Simulation summary

At the r2SCAN meta-GGA level, intermetallic PaNi5 (space group No. 216) shows a total magnetic moment per atom of 0.15 μB/atom.
According to r2SCAN meta-GGA, cesium carbide (CsC9) (space group No. 12) has a total magnetic moment per atom of 0.00 μB/atom.
At the r2SCAN meta-GGA level, bismuth indium tin telluride (BiInSn6Te8) (space group No. 71) shows a total magnetic moment per atom of 0.00 μB/atom.
At the r2SCAN meta-GGA level, LiAgCu2I4 (space group I-42m) shows a total magnetic moment per atom of 0.00 μB/atom.
According to r2SCAN+D4, Nb2Sb3S4 (space group No. 6) has a total magnetic moment per atom of 0.00 μB/atom.
At the r2SCAN meta-GGA level, CaSmHf3N5 (space group R3m) (remark: 4f moments left out) shows a total magnetic moment per atom of 0.00 μB/atom.
At the HSEsol level, Ag4MgCd8In3Se15I (space group No. 6) shows a total magnetic moment per atom of 0.00 μB/atom.
According to r2SCAN meta-GGA, yttrium tantalum nitride (Y5Ta2N5) (space group No. 139) has a total magnetic moment per atom of 0.00 μB/atom.
At the r2SCAN meta-GGA level, Ni6GeP2 (space group P-62c) shows a total magnetic moment per atom of 0.00 μB/atom.
According to r2SCAN meta-GGA, hafnium gold hydride (Hf2Au2H) (space group No. 115) has a total magnetic moment per atom of 0.00 μB/atom.
According to r2SCAN+rVV10, Cs2SiTe3 (space group No. 84) has a total magnetic moment per atom of 0.00 μB/atom.
At the r2SCAN meta-GGA level, Ti17O32 (space group C2/m) (remark: the magnetic order is undecided) shows a total magnetic moment per atom of 0.03 μB/atom.